DFT results

1. cubic SrCaAgP in F-43m, cubic: MACE-MPA-0 (machine-learned potential) volume 25.7 Å³ per atom